{"formula": "α-quartz SiO2", "sg": "P3221", "case": "Hf migration by the interstitial mechanism, path: the lowest for long-range travel along one line, charge +4", "xc": "r2SCAN", "remark": "depends on the cell's size; not checked against measurements", "migration barrier [eV]": 1.07}
{"formula": "otherwise H-covered Si(001)-2×1, with its top layer of Ge", "case": "band of the wag of BH2 bonded to two Ge (one mode per cell) at the reacting site after the step B2H6(g) → BH3* + BH3(g) (at the two atoms of one dimer (bare Ge and bare Ge)), simulation cell of 2.4 nm²", "xc": "PBEsol", "remark": "the product may have lower forms", "harmonic wavenumber [cm-1]": 712}
{"formula": "rock salt Al0.83Sc0.17N with In on 2.08% of the cation sites", "case": "stress-free, one quasi-random Al39Sc8InN48 cell", "xc": "r2SCAN+rVV10", "volume per cation site [Å³]": 17.78}
{"formula": "clean α-Al2O3(0001) slab", "case": "surface Al atom (bonded to 3 O, and to C of the adsorbate; 0.4 Å above the adsorbate-free surface's top heavy atom; one of 3 alike) beside intact adsorbed AlMe3, surface coverage 0.73 nm⁻²", "xc": "PBEsol ΔSCF on r2SCAN+rVV10 geometries", "remark": "its lab check passed, but had no case like this; at best metastable, as a reacted form is lower", "core-level Al 2p3/2 binding-energy shift (relative to the substrate's own line) [eV]": 0.29}